| crystal | system | functional | remark | result |
|---|---|---|---|---|
| crystalline InGaZnO$_{4}$ (R3m) containing 7.7×10²⁰ cm⁻³ of substitutional Ti on 6.25% of the In positions | Ga and Zn ordered into separate layers, periodic impurities in the neutral charge state, lattice vectors from r2SCAN before doping, SOC off | LAK on r2SCAN geometries | the same calculation in HSE06 missed its lab check; dopant states pin the Fermi level, so the carrier count is an estimate | Moss–Burstein shift from rigid-band filling of the pure host to the same electron concentration 0.907 eV; optical effective mass m*$_{opt}$ from rigidly filling the undoped host's conduction band with as many electrons 0.381 m₀; unscreened plasma energy of the undoped host in the rigid-band approximation at the same electron concentration 1.55 eV |
| F-43m InAs with [Ge_In] = 1.1×10²¹ cm⁻³ (6.25% of In sites) | ordered neutral dopants, r2SCAN+rVV10 lattice parameters of the pristine host, spin-orbit coupling neglected | HSE06 on r2SCAN geometries | this method missed its lab check; the sampled k-points may miss some valleys | optical band gap widening (undoped host, same electron concentration, jellium background) 1.578 eV; optical effective mass of the undoped host with the same number of electrons added in a jellium background 0.248 m₀; unscreened plasma frequency of the undoped host with the same number of electrons in a jellium background 2.49 eV |